1. Ta₂La₄Na₂S₁₁O [P1], under 1.5 GPa: revPBE0 theoretical minimum vertical band gap 3.135 eV
2. Nb₆Al₂InC₃ (niobium aluminum indium carbide) [Cm]: PBEsol density of states within about 0.4 eV of the Fermi energy 0.364 states/eV per atom, GH 117.7 GPa, Hill-averaged Young's modulus 289.9 GPa, highest Γ-point phonon frequency of the simulation cell 659.4 cm-1, mixing enthalpy with respect to R3m Nb₂InC and R3m Nb₂AlC 8.880 meV/atom, Poisson's ratio (Hill) 0.232
3. Cd₃SnS₂Se₂ [R3m]: r2SCAN+rVV10 V/N 22.3 Å³ per atom
4. TiAuAl2 [P4/mmm]: HSE06 density of states within about 0.2 eV of the Fermi energy 0.354 states/eV per atom, Fermi velocity averaged over the Fermi surface 6.400 10⁵ m/s, GH 73.05 GPa, Hill-averaged Young's modulus 185.7 GPa, second-order elastic constant C11 225.3 GPa, second-order elastic constant C12 101.6 GPa
5. intermetallic Hf₃Ga [Pm-3n]: PET-OMAD-S (machine-learned potential) (remark: without LO-TO splitting) top zone-centre optical mode 191 cm-1
6. intermetallic HfNb₂Al [P4/mmm]: PBEsol bulk modulus B 141 GPa
7. CaYRh2 [Cmmm]: PBEsol+DMFT maximum PM-phase persistent d-shell moment 0.037 μ_B, largest instantaneous d-shell magnetic moment 1.086 μ_B, mass enhancement factor 1.065
8. GaB₂P₃ [P3m1], under biaxial strain of -0.8% in the (0001) plane: r2SCANh V/N 14.0 Å³ per atom
9. Zr₄AuInN₂ (zirconium gold indium nitride) [P-6m2]: HSE06 E_form -1.18 eV atom⁻¹
10. Sc₂Hf₂O₇ (scandium hafnium oxide) [C2/m]: r2SCAN V/N 14.5 Å³ per atom
11. L12 TiPd3 [Pm-3m], -1.5% biaxial strain in the (111) plane: r2SCAN+rVV10 Fermi velocity averaged over the Fermi surface 2.384 10⁵ m/s, energy relative to the unstrained structure 9.254 meV/atom, mean in-plane normal stress in the tension-positive convention -6.833 GPa
12. CaLiP (calcium lithium phosphide) [P6₃/mmc]: rMS-RPBEl electron band mass 0.52 mₑ